{"compound": "MgCu2-type Ni₂Pu", "method": "LDA (VWN)", "density of states within about 0.2 eV of the Fermi level [states/eV per atom]": 2.325, "spin polarisation near the Fermi level [%]": 82.10, "largest spin moment on one atom [μB]": 4.606}
{"compound": "BiSb₃Ti₂", "space_group": "No. 42", "system": "(001) biaxial strain, ε = -0.5%", "method": "HSEsol", "density of states within about 0.2 eV of the Fermi level [states/eV per atom]": 0.210}
{"compound": "Fe₃GaZn₂", "space_group": "No. 123", "method": "DFT-LDA", "remark": "doubtful: it relaxed to a cell whose proportions differ from the given one's by over 8%", "density of states within about 0.2 eV of the Fermi level [states/eV per atom]": 0.986, "spin polarisation near the Fermi level [%]": -74.17, "shear modulus (Hill average) [GPa]": 66.33, "Young's modulus (Hill average) [GPa]": 178.9, "elastic constant C11 [GPa]": 219.6, "elastic constant C12 [GPa]": 184.5}
{"compound": "BHf₂Pt₆", "space_group": "No. 225", "system": "constrained to the Ti₂Pt₆B lattice", "method": "GGA-PBEsol", "density of states within about 0.2 eV of the Fermi level [states/eV per atom]": 1.036}
{"compound": "InPd6Te", "space_group": "P4/mmm", "system": "+1% uniaxial strain along [110]", "method": "optB86b-vdW", "density of states within about 0.2 eV of the Fermi level [states/eV per atom]": 0.527}
{"compound": "Ca₂O₆RuY", "space_group": "No. 12", "system": "constrained to the Ca₂ScRuO₆ lattice", "method": "GGA-PBEsol", "density of states within about 0.2 eV of the Fermi level [states/eV per atom]": 0.143, "spin polarisation near the Fermi level [%]": 47.83, "largest spin moment on one atom [μB]": 1.918}
{"compound": "PdPt₄U", "space_group": "No. 216", "method": "mBEEF", "density of states within about 0.2 eV of the Fermi level [states/eV per atom]": 0.900}
{"compound": "TaCo2", "space_group": "Cmmm", "method": "r2SCAN meta-GGA", "density of states within about 0.2 eV of the Fermi level [states/eV per atom]": 0.512}
{"compound": "Ag₅CuO₂Te", "space_group": "No. 123", "system": "constrained to the Na₅CuO₂Te lattice", "method": "r2SCAN meta-GGA", "density of states within about 0.2 eV of the Fermi level [states/eV per atom]": 0.155}
{"compound": "Ni7GeAs2", "space_group": "I4/mmm", "method": "SCAN", "density of states within about 0.2 eV of the Fermi level [states/eV per atom]": 0.407}
{"compound": "Co₃MoSi₂", "space_group": "No. 123", "method": "GGA-PBEsol", "density of states within about 0.2 eV of the Fermi level [states/eV per atom]": 0.746, "spin polarisation near the Fermi level [%]": 2.20, "shear modulus (Hill average) [GPa]": 112.8, "Young's modulus (Hill average) [GPa]": 295.4, "elastic constant C11 [GPa]": 373.9, "elastic constant C12 [GPa]": 179.4}
{"compound": "CuNiYZn", "space_group": "No. 160", "system": "-1% strain applied along the [112̄0] axis", "method": "optB88-vdW", "density of states within about 0.2 eV of the Fermi level [states/eV per atom]": 0.568, "mean Fermi velocity [10⁵ m/s]": 5.124}
{"compound": "AsCoRh₂", "space_group": "No. 139", "method": "GGA-PBEsol", "density of states within about 0.2 eV of the Fermi level [states/eV per atom]": 0.620, "mean Fermi velocity [10⁵ m/s]": 3.551, "spin polarisation near the Fermi level [%]": -13.41, "largest spin moment on one atom [μB]": 1.566, "magnetocrystalline anisotropy (positive for an easy axis) [meV/atom]": 0.042, "magnetocrystalline anisotropy per volume (positive for an easy axis) [MJ/m³]": 0.515}
{"compound": "Nb₄P₅", "space_group": "No. 87", "system": "(001) biaxial strain, ε = -1%", "method": "GAM", "density of states within about 0.2 eV of the Fermi level [states/eV per atom]": 0.510}
{"compound": "MoFeCoGe", "space_group": "F-43m", "method": "WC", "density of states within about 0.2 eV of the Fermi level [states/eV per atom]": 0.771, "mean Fermi velocity [10⁵ m/s]": 2.542, "spin polarisation near the Fermi level [%]": 45.99, "largest spin moment on one atom [μB]": 1.222}
{"compound": "SnSi4C3Ge2", "space_group": "Imm2", "system": "+1% biaxial strain in the (100) plane", "method": "r2SCAN meta-GGA", "density of states within about 0.2 eV of the Fermi level [states/eV per atom]": 0.146}
{"compound": "Hf5CoZn4", "space_group": "P4/mmm", "method": "DFT-LDA", "density of states within about 0.2 eV of the Fermi level [states/eV per atom]": 0.489}
{"compound": "Cd₂SeTe", "space_group": "No. 59", "method": "rev-vdW-DF2", "density of states within about 0.2 eV of the Fermi level [states/eV per atom]": 0.354}
{"compound": "Ba2CaNbS6", "space_group": "C2/m", "system": "at 1 GPa", "method": "optPBE-vdW", "density of states within about 0.2 eV of the Fermi level [states/eV per atom]": 0.746}
{"compound": "Fe₂Mn₄PbSn", "space_group": "No. 115", "method": "GGA-PBEsol", "remark": "not the ground state; doubtful: the cells may be in different spin or electronic states, so their differences needn't come from the stated change", "density of states within about 0.2 eV of the Fermi level [states/eV per atom]": 1.231, "spin polarisation near the Fermi level [%]": 16.30, "largest spin moment on one atom [μB]": 2.685}
{"compound": "CoIr₄", "space_group": "No. 166", "method": "r2SCAN meta-GGA", "density of states within about 0.2 eV of the Fermi level [states/eV per atom]": 0.939, "spin polarisation near the Fermi level [%]": -15.13, "largest spin moment on one atom [μB]": 1.944}
{"compound": "HfNbSi₄Ti₂", "space_group": "No. 47", "system": "constrained to the Ti₂NbVSi₄ lattice", "method": "HSE06 hybrid DFT", "density of states within about 0.2 eV of the Fermi level [states/eV per atom]": 0.362}
{"compound": "CuInOTe", "space_group": "No. 129", "method": "GGA-PBEsol", "density of states within about 0.2 eV of the Fermi level [states/eV per atom]": 0.341, "elastic constant C11 [GPa]": 109.6, "elastic constant C12 [GPa]": 68.46, "elastic constant C13 [GPa]": 35.49, "elastic constant C33 [GPa]": 79.09, "elastic constant C44 [GPa]": -6.97}
{"compound": "La2Cr2C3", "space_group": "C2/m", "method": "optPBE-vdW", "density of states within about 0.2 eV of the Fermi level [states/eV per atom]": 0.670}
{"compound": "AgHfIr", "space_group": "No. 63", "method": "HISS", "density of states within about 0.2 eV of the Fermi level [states/eV per atom]": 0.322}
{"compound": "bcc Mo", "system": "ε = +2.4% along [001], all other strain components zero", "method": "r2SCAN meta-GGA", "density of states within about 0.2 eV of the Fermi level [states/eV per atom]": 0.578, "mean Fermi velocity [10⁵ m/s]": 8.152, "uniaxial stress, positive in tension [GPa]": 11.08}
{"compound": "InMgRu", "space_group": "No. 38", "system": "(001) biaxial strain, ε = -1.2%", "method": "LDA+SOC", "remark": "doubtful: the average over energy may be far from the value at the Fermi level itself, and can even change the other way", "density of states within about 0.2 eV of the Fermi level [states/eV per atom]": 0.455}
{"compound": "Cu₂InSb", "space_group": "No. 123", "method": "HSE06 hybrid DFT", "density of states within about 0.2 eV of the Fermi level [states/eV per atom]": 0.369, "mean Fermi velocity [10⁵ m/s]": 10.79}
{"compound": "AgBaGa₆", "space_group": "No. 123", "method": "DFT-LDA", "remark": "doubtful", "density of states within about 0.2 eV of the Fermi level [states/eV per atom]": 0.333}
{"compound": "V₂W₇", "space_group": "No. 164", "method": "MS2", "density of states within about 0.2 eV of the Fermi level [states/eV per atom]": 0.385}
{"compound": "hexagonal Si₂Ta", "method": "HSE06 hybrid DFT", "density of states within about 0.2 eV of the Fermi level [states/eV per atom]": 0.252}
{"compound": "Ta2CSeTe", "space_group": "P3m1", "method": "rev-vdW-DF2", "density of states within about 0.2 eV of the Fermi level [states/eV per atom]": 0.190, "shear modulus (Hill average) [GPa]": 50.57, "Young's modulus (Hill average) [GPa]": 120.9, "elastic constant C11 [GPa]": 234.5, "elastic constant C12 [GPa]": 41.58, "elastic constant C13 [GPa]": 18.73}